Li2AgBr3(010) slab in No. 12, 18.0 Å thin film / PBE0@PBE / calculated lowest direct bandgap 4.557 eV
ordered Mg0.5Zn0.5Se(10-10) slab in No. 186, 7.2 Å thin film / PBE / calculated lowest direct bandgap 1.910 eV